{"formula": "3C-SiC", "sg": "F-43m", "case": "Bi on Si's site, charge +1", "xc": "HSE06", "remark": "from a small supercell, whose images affect the defect strongly", "shortest Bi–C distance around Bi (×4) [Å]": 2.13, "k_stretch(Bi–C) for the 4 nearest C atoms [eV/Å²]": 13.9}